DFT results

[r2SCAN+U] Rb2NiF6 (Fm-3m): mass density = 3.84 g/cm^3, ΔE vs. competing phases = -108 meV atom⁻¹
[DFT-PBE] pavonite (AgBi3S5): formation enthalpy = -0.32 eV atom⁻¹ [measured: formation enthalpy -323.4 kJ/mol (298 K, EMF)]